First-principles data

At the evGW0@r2SCAN level, Al₅NPAs₃ (Cm) shows a computed band-gap energy of 1.50 eV.

When InSe (hexagonal) is measured, the band gap is 1.32 eV (30 K). At the rVV10 level, indium(II) selenide (R3̄m) shows a computed band-gap energy of 0.00 eV.

According to AM05, AgAs₃O₆ (P2/m) has a computed band-gap energy of 0.00 eV.

At the r²SCAN level, InGa2BP4 (R3m) shows a computed band-gap energy of 0.46 eV.

According to CAM-B3LYP, KBaSrO₆I (R3) has a computed band-gap energy of 7.02 eV.

According to GGA-PBEsol, Mg4Pt3AuAl2 (C2) has a computed band-gap energy of 0.00 eV.

At the LDA level, BaMgGeSe₄ (P4/nbm) shows a computed band-gap energy of 1.60 eV.

According to LDA, InAsS₃Se (P1) has a computed band-gap energy of 1.43 eV.

According to r2SCAN+D3(BJ)-ATM+SOC, GaAl₄PAs₄ (Imm2) (at 1.5 GPa) has a computed band-gap energy of 1.68 eV.

At the r²SCAN level, Zr3Se3S2Te (P1) shows a computed band-gap energy of 0.60 eV.

When YCo3B2 (P6/mmm) is measured, the band gap is 0 eV (a metal, no gap). At the WC level, YCo₃B₂ (P6/mmm) shows a computed band-gap energy of 0.00 eV.

At the r2SCAN+rVV10 level, Sc2MoAl5 (I4mm) shows a computed band-gap energy of 0.00 eV.

At the r²SCAN level, InAl₃PSb₃ (R3m) shows a computed band-gap energy of 0.91 eV.

According to HSE, NiAu2In4 (R-3m) (on the lattice of PdAu2In4) has a computed band-gap energy of 0.00 eV.

At the BEEF-vdW level, CdZn2S2Te (Imm2) (on the lattice of MgZn2S2Te) shows a computed band-gap energy of 0.64 eV.

According to AM05+U+SOC, LaWO₄ (Cmmm) (remark: doubtful: a missing or small moment may come from starting with too little spin, or none) has a computed band-gap energy of 0.00 eV.

At the GGA-PBEsol level, Li3CuCl4 (R3m) shows a computed band-gap energy of 1.80 eV.

At the r2SCAN+rVV10 level, RuNO₂F₆ (Cmmm) (at 6 GPa) shows a computed band-gap energy of 1.79 eV.

According to HSE, Rb4NbO4 (C2/m) has a computed band-gap energy of 0.00 eV.

At the HSE level, La₃Y₃Zn₃AlSn₂ (Imm2) (keeping the La₃Y₃Zn₃AlGa₂ lattice) shows a computed band-gap energy of 0.00 eV.

In experiments on unstrained CoAl (Pm-3m), the band gap is 0 eV (metallic, no gap). At the MS-B86bl level, beta-cobalt monoaluminide (under +4.5% shear between [001] and [110]) shows a computed band-gap energy of 0.00 eV.

According to GGA-PBEsol, TiMnRhSi (F4̄3m) has a computed band-gap energy of 0.30 eV.

According to optB88-vdW, Li₂Ta₂SeS₃ (P3m1) (uniaxially strained by +1.5% along [11̄00], zero transverse strain) has a computed band-gap energy of 0.71 eV.

According to r²SCAN, Fr₂LuAgBr₆ (Fm3̄m) (uniaxially strained by +1.5% along [110], zero transverse strain) has a computed band-gap energy of 3.50 eV.

As measured, InSb (F-43m) has a band gap of 0.17 eV (sphalerite, 300 K, direct). According to TASK, indium monoantimonide-I has a computed band-gap energy of 0.37 eV.

At the LDA level, Sn₂PtS₃Se₃ (Cm) shows a computed band-gap energy of 0.81 eV.

Experimentally, unstrained Nb3Sn (A15, Pm-3n) has a band gap of 0 eV (a metal, no gap). At the r²SCAN level, cubic niobium stannide (-0.8% axial strain in the [001] direction) shows a computed band-gap energy of 0.00 eV.

According to r2SCAN+D3(BJ), K₄H₃F (I4/mmm) (at 1.5 GPa) has a computed band-gap energy of 4.14 eV.

At the HISS+SOC level, CoPtAl₅ (Cm) shows a computed band-gap energy of 0.00 eV.

At the WC level, Rb₄I₃BrF₄ (Amm2) (+1.5% axial strain in the [001] direction) shows a computed band-gap energy of 1.27 eV.

According to r2SCAN+D3(BJ)-ATM, CdHg₅Se₂Te₄ (C2) has a computed band-gap energy of 0.00 eV.

At the N12-SX level, In2TaNbO8 (P2) (-1.5% biaxial strain in the (010) plane) shows a computed band-gap energy of 5.22 eV.